DFT results

CaY$_{4}$Rh$_{5}$ (space group P4/mmm, tetragonal)
functional: r2SCAN meta-GGA
resistivity times mean free path along worst axis: 17.8 ×10⁻¹⁶ Ω m²

Cr$_{2}$TiSe$_{4}$ (space group C2/m, monoclinic)
functional: r2SCAN meta-GGA
resistivity times mean free path along worst axis: 350 ×10⁻¹⁶ Ω m²
spin polarisation of current: 100 %

Sc$_{2}$ZrRu$_{3}$ (space group P4/mmm, tetragonal)
functional: r2SCAN meta-GGA
resistivity times mean free path along worst axis: 9.68 ×10⁻¹⁶ Ω m²

Ti6MnSb2 (space group P-62m)
functional: r2SCAN meta-GGA
resistivity times mean free path along worst axis: 86.5 ×10⁻¹⁶ Ω m²

La$_{5}$GaTe$_{4}$ (space group I4/m, tetragonal)
functional: r2SCAN+rVV10
resistivity times mean free path along worst axis: 32.1 ×10⁻¹⁶ Ω m²

Ti$_{8}$Mo$_{2}$Fe (space group C2/m, monoclinic)
functional: r2SCAN meta-GGA
resistivity times mean free path along worst axis: 26.5 ×10⁻¹⁶ Ω m²
spin polarisation of current: 14 %

MgRu$_{2}$Al$_{2}$ (space group P4/mbm, tetragonal)
functional: r2SCAN meta-GGA
resistivity times mean free path along worst axis: 34.5 ×10⁻¹⁶ Ω m²

ordered Hf$_{0.5}$ZrTi$_{0.5}$Cu (space group P4mm, tetragonal)
functional: r2SCAN meta-GGA
resistivity times mean free path along worst axis: 29.4 ×10⁻¹⁶ Ω m²

LiVTe$_{2}$ (space group C2/m, monoclinic)
functional: r2SCAN meta-GGA
resistivity times mean free path along worst axis: 132 ×10⁻¹⁶ Ω m²
spin polarisation of current: 45 %

La$_{3}$Ag$_{2}$Al (space group P4/mmm, tetragonal)
functional: r2SCAN meta-GGA
resistivity times mean free path along worst axis: 23.3 ×10⁻¹⁶ Ω m²

Ba$_{2}$PtAg (space group P2$_{1}$/m, monoclinic)
functional: r2SCAN meta-GGA
resistivity times mean free path along worst axis: 28.5 ×10⁻¹⁶ Ω m²

Sr8In2Ge (space group C2/m)
functional: r2SCAN meta-GGA
resistivity times mean free path along worst axis: 86.7 ×10⁻¹⁶ Ω m²
spin polarisation of current: 91 %

Sr$_{2}$CaCu$_{2}$ (space group P4/mbm, tetragonal)
functional: r2SCAN meta-GGA
resistivity times mean free path along worst axis: 30.3 ×10⁻¹⁶ Ω m²

LaYFe$_{2}$Ge$_{4}$ (space group Pm, monoclinic)
functional: r2SCAN meta-GGA
resistivity times mean free path along worst axis: 39.5 ×10⁻¹⁶ Ω m²

ordered Hf$_{0.5}$Zr$_{0.5}$Cu (space group P4/mmm, tetragonal)
functional: r2SCAN meta-GGA
resistivity times mean free path along worst axis: 20.9 ×10⁻¹⁶ Ω m²
spin polarisation of current: -30 %

TaNi$_{2}$Te$_{2}$ (space group Pnma, orthorhombic)
functional: r2SCAN+rVV10
resistivity times mean free path along worst axis: 406 ×10⁻¹⁶ Ω m²

Ag$_{5}$SiTe$_{6}$ (space group C2/m, monoclinic)
functional: r2SCAN+rVV10
resistivity times mean free path along worst axis: 24.8 ×10⁻¹⁶ Ω m²

Y2CuAu3Si4 (space group P-4m2)
functional: r2SCAN meta-GGA
resistivity times mean free path along worst axis: 64.1 ×10⁻¹⁶ Ω m²

V3Mo3Al2 (space group R32)
functional: r2SCAN meta-GGA
resistivity times mean free path along worst axis: 21.9 ×10⁻¹⁶ Ω m²
spin polarisation of current: -39 %

Y$_{5}$NiS$_{4}$ (space group C2/m, monoclinic)
functional: r2SCAN meta-GGA
resistivity times mean free path along worst axis: 45.2 ×10⁻¹⁶ Ω m²

ZrCuGa (space group P6$_{3}$/mmc, hexagonal)
functional: r2SCAN meta-GGA
resistivity times mean free path along worst axis: 33.3 ×10⁻¹⁶ Ω m²

La$_{4}$Zn$_{3}$Si (space group P4/mmm, tetragonal)
functional: r2SCAN meta-GGA
resistivity times mean free path along worst axis: 28.4 ×10⁻¹⁶ Ω m²

BaSc$_{4}$Al$_{5}$ (space group P4/mmm, tetragonal)
functional: r2SCAN meta-GGA
resistivity times mean free path along worst axis: 63.2 ×10⁻¹⁶ Ω m²

Cr$_{3}$Ir$_{7}$ (space group C2/m, monoclinic)
functional: r2SCAN meta-GGA
resistivity times mean free path along worst axis: 23.3 ×10⁻¹⁶ Ω m²

TiMn$_{2}$Al$_{5}$ (space group I4/mmm, tetragonal)
functional: r2SCAN meta-GGA
resistivity times mean free path along worst axis: 51.2 ×10⁻¹⁶ Ω m²
spin polarisation of current: -13 %

NdMn$_{12}$ (space group I-4m2, tetragonal)
functional: r2SCAN meta-GGA
resistivity times mean free path along worst axis: 111 ×10⁻¹⁶ Ω m²

TaNbIrPd (space group Pmmm)
functional: r2SCAN meta-GGA
resistivity times mean free path along worst axis: 7.64 ×10⁻¹⁶ Ω m²

CaPdCuAs$_{2}$ (space group I-4m2, tetragonal)
functional: r2SCAN meta-GGA
resistivity times mean free path along worst axis: 20.7 ×10⁻¹⁶ Ω m²

La6RuSe5 (space group C2/m)
functional: r2SCAN+rVV10
resistivity times mean free path along worst axis: 45.0 ×10⁻¹⁶ Ω m²
spin polarisation of current: -8 %

PdPt$_{2}$Ag$_{4}$ (space group R-3m, rhombohedral)
functional: r2SCAN meta-GGA
resistivity times mean free path along worst axis: 19.8 ×10⁻¹⁶ Ω m²

MoNi3Pt3 (space group P63/m)
functional: r2SCAN meta-GGA
resistivity times mean free path along worst axis: 18.9 ×10⁻¹⁶ Ω m²

Ir$_{2}$ZnSn$_{2}$ (space group Immm, orthorhombic)
functional: r2SCAN meta-GGA
resistivity times mean free path along worst axis: 15.4 ×10⁻¹⁶ Ω m²